Compound; System; Functional; Remark; Magnitude of the cation off-centring relative to the anions, parallel to the surface, at the centre of the film [Å]; Absolute out-of-plane polar displacement of the cations with respect to the anions at mid-film [Å]
a free-standing (001) film of 6 cation layers cut from antipolar orthorhombic (Pbca) Hf0.5Zr0.5O2; indexed on a 10.0 × 5.2 × 5.1 Å cell, Hf and Zr in alternate planes, at +1.5% biaxial strain, bare; r²SCAN+rVV10; "not checked against measurements; it may have no barrier to the lower form; only metastable"; 0.043; 0.000